Simulation summary

[transition-state theory on rev-vdW-DF2//r2SCAN+rVV10] bare (100) face of TiN, MoO2Cl2 adsorbed on a full inhibitor layer of 2,2,6,6-tetramethyl-3,5-heptanedione (enol) (bound by Hthd → C11H19O2* + ½ H2; 1.7 per nm²), less one molecule per cell,, surface cell area 1.78 nm² (remark: not checked against measurements; its electronic state is in doubt; with estimated vibrations): molecular desorption activation energy from the local Arrhenius slope at 400 °C = 3.99 eV, base-10 logarithm of the rate constant for desorption of the intact molecule in s⁻¹ at 250 °C = -19.4, base-10 logarithm of the rate constant for desorption of the intact molecule in s⁻¹ at 400 °C = -10.8, base-10 logarithm of the rate constant for desorption of the intact molecule in s⁻¹ at 550 °C = -5.4
[transition-state theory on rev-vdW-DF2//r2SCAN+rVV10] bare β-Mo2N(001), MoO2Cl2 adsorbed, surface cell area 1.44 nm² (remark: not checked against measurements; its electronic state is in doubt; r2SCAN+rVV10's magnetism here may be an artefact; the slab has a lower form): molecular desorption activation energy from the local Arrhenius slope at 250 °C = 5.05 eV, base-10 logarithm of the rate constant for desorption of the intact molecule in s⁻¹ at 150 °C = -40.8, base-10 logarithm of the rate constant for desorption of the intact molecule in s⁻¹ at 250 °C = -29.3, base-10 logarithm of the rate constant for desorption of the intact molecule in s⁻¹ at 350 °C = -21.5, base-10 logarithm of the rate constant for desorption of the intact molecule in s⁻¹ at 450 °C = -15.9
[transition-state theory on rev-vdW-DF2//r2SCAN+rVV10] Si(100)-(2×1), with one H on each dimer atom, carrying the product of Si-H* + Ru(EtCp)(dmpd) → Si-Ru(EtCp)* + Hdmpd, H2 adsorbed, surface cell area 1.18 nm² (remark: not checked against measurements; the reference surface relaxed to a lower form): molecular desorption activation energy from the local Arrhenius slope at 250 °C = 0.18 eV, base-10 logarithm of the rate constant for desorption of the intact molecule in s⁻¹ at 150 °C = 9.7, base-10 logarithm of the rate constant for desorption of the intact molecule in s⁻¹ at 250 °C = 10.1, base-10 logarithm of the rate constant for desorption of the intact molecule in s⁻¹ at 350 °C = 10.3, base-10 logarithm of the rate constant for desorption of the intact molecule in s⁻¹ at 450 °C = 10.5
[transition-state theory on optB88-vdW//r2SCAN+rVV10] bare Ru(0001), RuO4 adsorbed on a full inhibitor layer of (dimethylamino)dimethyl(octyl)silane (bound by SiMe2(nOct)(NMe2) → SiC12H28N* + ½ H2; 1.9 per nm²), less one molecule per cell,, 1.57 nm² cell (remark: not checked against measurements; the reference layer relaxed to a lower form; with estimated vibrations): molecular desorption activation energy from the local Arrhenius slope at 250 °C = 3.68 eV, base-10 logarithm of the rate constant for desorption of the intact molecule in s⁻¹ at 150 °C = -26.1, base-10 logarithm of the rate constant for desorption of the intact molecule in s⁻¹ at 250 °C = -17.7, base-10 logarithm of the rate constant for desorption of the intact molecule in s⁻¹ at 350 °C = -12.1
[transition-state theory on optB88-vdW//r2SCAN+rVV10] bare a-Al2O3, tetrakis(tert-butoxo)hafnium adsorbed, surface cell area 1.11 nm² (remark: not checked against measurements; crowded by its periodic images; one patch of a glass that a learned potential made): molecular desorption activation energy from the local Arrhenius slope at 250 °C = 3.87 eV, base-10 logarithm of the rate constant for desorption of the intact molecule in s⁻¹ at 150 °C = -22.9, base-10 logarithm of the rate constant for desorption of the intact molecule in s⁻¹ at 250 °C = -14.0, base-10 logarithm of the rate constant for desorption of the intact molecule in s⁻¹ at 350 °C = -8.1, base-10 logarithm of the rate constant for desorption of the intact molecule in s⁻¹ at 450 °C = -3.8
[transition-state theory on r2SCAN+rVV10] pristine W(110), HfI4 adsorbed on a full inhibitor layer of aniline (bound by aniline → C6H6N* + ½ H2; 2.7 per nm²), less one molecule per cell,, surface cell area 1.48 nm² (remark: not checked against measurements; with estimated vibrations): molecular desorption activation energy from the local Arrhenius slope at 250 °C = 2.68 eV, log10 A (s⁻¹), molecular desorption, 250 °C = 18.8, base-10 logarithm of the rate constant for desorption of the intact molecule in s⁻¹ at 150 °C = -13.2, base-10 logarithm of the rate constant for desorption of the intact molecule in s⁻¹ at 250 °C = -7.1, base-10 logarithm of the rate constant for desorption of the intact molecule in s⁻¹ at 350 °C = -2.9
[transition-state theory on optB88-vdW//r2SCAN+rVV10] amorphous SiO2 with 4.1 OH per nm², tricarbonyl(trimethylenemethane)ruthenium adsorbed on a full inhibitor layer of phenylphosphonic acid (bound by PhPO3H2 + OH* → PC6H6O3* + H2O; 3.4 per nm²), less one molecule per cell,, 1.45 nm² cell (remark: not checked against measurements; one patch of a glass that a learned potential made; the slab has a lower form; with estimated vibrations): molecular desorption activation energy from the local Arrhenius slope at 250 °C = 0.93 eV, base-10 logarithm of the rate constant for desorption of the intact molecule in s⁻¹ at 150 °C = 6.5, base-10 logarithm of the rate constant for desorption of the intact molecule in s⁻¹ at 250 °C = 8.6, base-10 logarithm of the rate constant for desorption of the intact molecule in s⁻¹ at 350 °C = 10.0
[transition-state theory on HSE06-D3(BJ)//r2SCAN+rVV10] aminated m-HfO2(001) with 3.8 bridging NH2/nm² and 3.8 bridging OH/nm², MoO2Cl2 adsorbed, surface cell area 1.06 nm² (remark: not checked against measurements; the slab has a lower form): molecular desorption activation energy from the local Arrhenius slope at 250 °C = 2.03 eV, base-10 logarithm of the rate constant for desorption of the intact molecule in s⁻¹ at 150 °C = -6.2, base-10 logarithm of the rate constant for desorption of the intact molecule in s⁻¹ at 250 °C = -1.6, base-10 logarithm of the rate constant for desorption of the intact molecule in s⁻¹ at 350 °C = 1.6, base-10 logarithm of the rate constant for desorption of the intact molecule in s⁻¹ at 450 °C = 3.8
[transition-state theory on rev-vdW-DF2//r2SCAN+rVV10] pristine Mo(110), MoF6 adsorbed on a full inhibitor layer of (dimethylamino)trimethylsilane (bound by SiMe3(NMe2) → SiC5H14N* + ½ H2; 2.0 per nm²), less one molecule per cell,, surface cell area 1.54 nm² (remark: not checked against measurements; with estimated vibrations): molecular desorption activation energy from the local Arrhenius slope at 400 °C = 3.05 eV, base-10 logarithm of the rate constant for desorption of the intact molecule in s⁻¹ at 250 °C = -13.2, base-10 logarithm of the rate constant for desorption of the intact molecule in s⁻¹ at 400 °C = -6.6, base-10 logarithm of the rate constant for desorption of the intact molecule in s⁻¹ at 550 °C = -2.5
[transition-state theory on rev-vdW-DF2//r2SCAN+rVV10] pristine Ta(110), MoF6 adsorbed, surface cell area 1.23 nm² (remark: this method missed its lab check on desorption; the adsorbed molecule has a nearly broken bond): molecular desorption activation energy from the local Arrhenius slope at 250 °C = 3.06 eV, base-10 logarithm of the rate constant for desorption of the intact molecule in s⁻¹ at 150 °C = -21.0, base-10 logarithm of the rate constant for desorption of the intact molecule in s⁻¹ at 250 °C = -14.0, base-10 logarithm of the rate constant for desorption of the intact molecule in s⁻¹ at 350 °C = -9.3, base-10 logarithm of the rate constant for desorption of the intact molecule in s⁻¹ at 450 °C = -5.9
[transition-state theory on r2SCAN+rVV10] pristine Cu(100), MoCl5 adsorbed on a full inhibitor layer of butanethiol (bound by BuSH → C4H9S* + ½ H2; 5.9 per nm²), less one molecule per cell,, surface cell area 1.01 nm² (remark: not checked against measurements; it binds more strongly between the inhibitors; the adsorbed precursor is ionized, so this holds only at about one per cell; the reference layer relaxed to a lower form; with estimated vibrations): molecular desorption activation energy from the local Arrhenius slope at 400 °C = 1.82 eV, log10 A (s⁻¹), molecular desorption, 400 °C = 16.8, base-10 logarithm of the rate constant for desorption of the intact molecule in s⁻¹ at 250 °C = -0.7, base-10 logarithm of the rate constant for desorption of the intact molecule in s⁻¹ at 400 °C = 3.2, base-10 logarithm of the rate constant for desorption of the intact molecule in s⁻¹ at 550 °C = 5.7
[transition-state theory on optB88-vdW//r2SCAN+rVV10] bare C54-TiSi2(001), MoCl5 adsorbed on a full inhibitor layer of ethanol (bound by EtOH → C2H5O* + H*; 5.1 per nm²), 1.57 nm² cell (remark: not checked against measurements; the adsorbed precursor is ionized, so this holds only at about one per cell; the slab has a lower form; with estimated vibrations): molecular desorption activation energy from the local Arrhenius slope at 400 °C = 1.30 eV, base-10 logarithm of the rate constant for desorption of the intact molecule in s⁻¹ at 250 °C = 4.3, base-10 logarithm of the rate constant for desorption of the intact molecule in s⁻¹ at 400 °C = 7.1, base-10 logarithm of the rate constant for desorption of the intact molecule in s⁻¹ at 550 °C = 8.9
[transition-state theory on rev-vdW-DF2//r2SCAN+rVV10] amorphous RuO2 film on Ru(0001) bearing 3.8 OH/nm² (model of the native oxide on Ru), H2O adsorbed on a full inhibitor layer of acetylacetone (enol) (bound by Hacac + OH* → C5H7O2* + H2O; 2.5 per nm²), surface cell area 1.57 nm² (remark: r2SCAN+rVV10 missed its lab check on layers' densities and losses; its electronic state is in doubt; one patch of a glass that a learned potential made): molecular desorption activation energy from the local Arrhenius slope at 250 °C = 0.91 eV, base-10 logarithm of the rate constant for desorption of the intact molecule in s⁻¹ at 150 °C = 6.2, base-10 logarithm of the rate constant for desorption of the intact molecule in s⁻¹ at 250 °C = 8.3, base-10 logarithm of the rate constant for desorption of the intact molecule in s⁻¹ at 350 °C = 9.7, base-10 logarithm of the rate constant for desorption of the intact molecule in s⁻¹ at 450 °C = 10.7
[transition-state theory on optB88-vdW//r2SCAN+rVV10] amorphous Si3N4 with 4.3×10¹⁴ cm⁻² NH2 and 4.3×10¹⁴ cm⁻² NH, tris(methylcyclopentadienyl)yttrium adsorbed, surface cell area 1.16 nm² (remark: not checked against measurements; one patch of a glass that a learned potential made; the reference surface relaxed to a lower form; the slab has a lower form): molecular desorption activation energy from the local Arrhenius slope at 250 °C = 1.61 eV, base-10 logarithm of the rate constant for desorption of the intact molecule in s⁻¹ at 150 °C = 0.2, base-10 logarithm of the rate constant for desorption of the intact molecule in s⁻¹ at 250 °C = 3.9, base-10 logarithm of the rate constant for desorption of the intact molecule in s⁻¹ at 350 °C = 6.3, base-10 logarithm of the rate constant for desorption of the intact molecule in s⁻¹ at 450 °C = 8.1
[transition-state theory on optB88-vdW//r2SCAN+rVV10] Cu2O(100) with 5.6 bridging OH per nm² (a model of copper's native oxide), carrying the product of O-H* + MoO2(acac)2 → O-MoO2(acac)* + Hacac, H2 adsorbed, 1.43 nm² cell (remark: not checked against measurements; the precursor's own reaction is doubtful): molecular desorption activation energy from the local Arrhenius slope at 250 °C = 0.03 eV, base-10 logarithm of the rate constant for desorption of the intact molecule in s⁻¹ at 150 °C = 12.9, base-10 logarithm of the rate constant for desorption of the intact molecule in s⁻¹ at 250 °C = 12.9, base-10 logarithm of the rate constant for desorption of the intact molecule in s⁻¹ at 350 °C = 13.0, base-10 logarithm of the rate constant for desorption of the intact molecule in s⁻¹ at 450 °C = 13.0
[transition-state theory on rev-vdW-DF2//r2SCAN+rVV10] bare NiSi(010), in the setting Pnma, whose b is the shortest axis, bis(ethylcyclopentadienyl)ruthenium adsorbed on a full inhibitor layer of aniline (bound by aniline → C6H6N* + H*; 2.7 per nm²), less one molecule per cell,, 1.13 nm² cell (remark: not checked against measurements; crowded by its periodic images; the slab has a lower form; with estimated vibrations): molecular desorption activation energy from the local Arrhenius slope at 250 °C = 1.04 eV, base-10 logarithm of the rate constant for desorption of the intact molecule in s⁻¹ at 150 °C = 5.8, base-10 logarithm of the rate constant for desorption of the intact molecule in s⁻¹ at 250 °C = 8.2, base-10 logarithm of the rate constant for desorption of the intact molecule in s⁻¹ at 350 °C = 9.8